| crystal | symmetry | method | result |
|---|---|---|---|
| PdTe4 | C2/m, monoclinic | rev-vdW-DF2 | magnetization M 0.0 μ_B/atom |
| Cs2AgScCl6 | Fm-3m, cubic | r2SCAN+rVV10 | density ρ 3.75 g/cm3; signed distance to the hull of all other phases (positive above) -20 meV per atom; crystal binding energy relative to isolated atoms 3.86 eV/atom |